Crystal & Symmetry & Functional & Shear modulus (Hill average) [GPa] & Young's modulus (Hill average) [GPa] & Elastic constant C11 [GPa] & Elastic constant C12 [GPa] & Elastic constant C13 [GPa] & Elastic constant C33 [GPa] \\
\hline
Pd$_{7}$Au$_{2}$ & No. 162 & SevenNet-l3i5 (machine-learned potential) & 41.87 & 115.5 & 228.7 & 130.2 & 119.0 & 247.4 \\